Simulation summary

When Hf3TiRh2 (No. 99) is calculated with PET-OMat-S (machine-learned potential), the lowest ω_opt(Γ) (< 0 if imaginary) is 59.84 cm-1.

We ran DFT (PBEsol) on VFePtPd (I-4m2) (remark: doubtful) and found that its formation energy from the elements is -0.28 eV per atom.

When GaAl4N5 (No. 87) is calculated with DFT (PBEsol), the lowest ω_opt(Γ) (< 0 if imaginary) is 236.2 cm-1, the orientationally averaged electronic relative permittivity εr,∞ is 5.612, the orientationally averaged refractive index in the long-wavelength limit is 2.369 and the double refraction (ne − no) is 0.014.

We ran WC on LiRhPdZn (No. 216) and found that its formation energy from the elements is -0.35 eV per atom.

We ran DFT (r2SCAN) on MgO2 (magnesium peroxide) (No. 205) (-1.5% biaxial strain parallel to (001)) and found that its mass density is 3.381 g/cm³, its ⟨dNN⟩ is 1.673 Å, its smallest first-neighbour distance of magnesium is 2.051 Å, its maximum first-shell Mg–neighbour separation r_max is 2.085 Å and its (001) out-of-plane strain is 0.922 %. As measured, unstrained MgO2 (Pa-3) has a density of 3.3 g/cm³.

We ran DFT (PBEsol) on In5GaP4Sb2 (P3m1) and found that its formation energy from the elements is -0.11 eV per atom.

When Ru2CuAl3 (No. 65) is calculated with PET-OMat-S (machine-learned potential), the average volume per atom is 13.4 Å³/atom.

When KIF6 (potassium hexafluoroiodate) (No. 148) is calculated with r²SCAN+D4, the effective mass of electrons is 2.51 m_e.

We ran MS0 on CuTe2 (copper ditelluride) (No. 58) and found that its average volume per atom is 23.7 Å³/atom.

When Co2SbAsTe2 (No. 4) is calculated with DFT (r2SCAN) (remark: doubtful), the mh* (harmonic average over directions) is 0.348 m_e.

We ran DFT (LDA) on NbRuCuAl (No. 216) and found that its formation energy from the elements is -0.29 eV per atom.

When Zn2AlBiO6 (R3) is calculated with r²SCAN+D3(BJ)-ATM, the orientationally averaged electronic relative permittivity εr,∞ is 4.920 and the orientationally averaged refractive index in the long-wavelength limit is 2.218.

We ran optB86b-vdW on Al2C (No. 164) and found that its average volume per atom is 14.2 Å³/atom.

When MgCd2HgTe4 (No. 111) is calculated with DFT (PBEsol), the computed minimum vertical band gap is 0.617 eV.

When Sc4PdNi2Cu (No. 166) (+0.5% biaxial strain parallel to (10-10)) is calculated with hybrid DFT (HSE06), the average volume per atom is 16.8 Å³/atom.

When TaVSi2As2 (No. 99) is calculated with PET-OMAD-S (machine-learned potential), the GH is 106.0 GPa, the Hill Young's modulus EH is 259.2 GPa, the elastic stiffness constant C11 is 256.3 GPa, the elastic stiffness constant C12 is 113.6 GPa, the elastic stiffness constant C13 is 89.27 GPa and the elastic stiffness constant C33 is 308.5 GPa.

We ran M06-SX on Al2PAsO8 (No. 65) and found that its computed energy gap is 4.72 eV.

We ran optPBE-vdW on Cu3Y2AlO6 (No. 12) and found that its formation energy from the elements is -2.45 eV per atom.

We ran DFT (r2SCAN) on BaSrPdAg (No. 38) and found that its λep is 0.184 and its electronic mean free path at T = 300 K is 12.99 nm.

When Ba2CaF6 (No. 71) is calculated with SevenNet-0 (machine-learned potential), the lowest ω_opt(Γ) (< 0 if imaginary) is 69.91 cm-1.

When TiNbGaAl (Pmmm) (-2% biaxial strain in the (100) plane) is calculated with DFT (PBEsol), the near-Fermi-level density of states (DOS, window half-width ≈ 0.2 eV) is 0.563 states/eV per atom, the average Fermi velocity is 4.792 10⁵ m/s, the strain energy is 4.147 meV/atom and the average in-plane stress (σxx + σyy)/2 (tensile > 0) is -2.379 GPa.

We ran DFT (r2SCAN) on Mg3HgS2Te2 (No. 156) and found that its lowest ω_opt(Γ) (< 0 if imaginary) is 23.95 cm-1.

We ran hybrid DFT (HSE06) on MgZn4S4Se (No. 160) and found that its computed energy gap is 2.82 eV.

When Mg2AsSbO6 (No. 148) is calculated with DFT (r2SCAN) (remark: doubtful: two programs disagree under PBEsol), the lowest ω_opt(Γ) (< 0 if imaginary) is -168.9 cm-1.

We ran HISS on SeO2 (P42/mbc) (-1% biaxial strain in the (001) plane) and found that its computed minimum vertical band gap is 6.094 eV.

When La3SnO (No. 221) is calculated with DFT (LDA), the average volume per atom is 24.8 Å³/atom.

We ran DFT (r2SCAN) on Ti3Mo3N4 (P4mm) and found that its near-Fermi-level density of states (DOS, window half-width ≈ 0.2 eV) is 0.534 states/eV per atom.

We ran DFT (r2SCAN) on KCdSb (P63/mmc) and found that its average volume per atom is 34.6 Å³/atom.

We ran HSE06+D3 on calomel (mercurous chloride) and found that its computed energy gap is 3.70 eV. When HgCl (I4/mmm) is measured, the band gap is 3.5 eV.

When CdHg4Zn3Te8 (P3m1) is calculated with OFR2, the average volume per atom is 32.0 Å³/atom.

We ran optB88-vdW on BaPdSnSi2 (No. 107) and found that its near-Fermi-level density of states (DOS, window half-width ≈ 0.2 eV) is 0.375 states/eV per atom.

When D022 VPt3 (I4/mmm) (+2% biaxial strain in the (100) plane) is calculated with MACE-MPA-0 (machine-learned potential), the lowest ω_opt(Γ) (< 0 if imaginary) is 86.36 cm-1.